compound, symmetry, system, method, remark, result
V4ZnGeC2, P-6m2, -, PET-OMAD-S (machine-learned potential), -, bulk modulus 166 GPa
NbTaGe, Pnma, "substitutional silicon on the germanium site (Si(Ge)), 1 in 8", r2SCAN, -, density of states within about 0.4 eV of the Fermi level 0.360 states/eV per atom
IrMoO5, Amm2, "V substituting for Mo, 1 in 4", PBEsol, "doubtful: the average over energy may be far from the value at the Fermi level itself, and can even change the other way", density of states within about 0.4 eV of the Fermi level 0.278 states/eV per atom
Zr3CAs, Cmcm, "(110) slab, 10.0 Å film", HSE06, -, density of states within about 0.2 eV of the Fermi level 0.503 states/eV per atom
LiTl, Pm-3m, "(110) surface, 21.7 Å film", r2SCAN, -, work function 3.51 eV
CuBa2AsO, P21/m, -, r2SCAN, -, bulk modulus 54 GPa
Sn4TaTi, I4/mcm, "neutral tin self-interstitial (Sn(i)), 24-atom cell", HSEsol, -, density of states within about 0.4 eV of the Fermi level 0.367 states/eV per atom
K2AgNiBr6, R-3, "(10-10) surface, 6.3 Å film", r2SCAN, -, net magnetic moment 0.23 μB per atom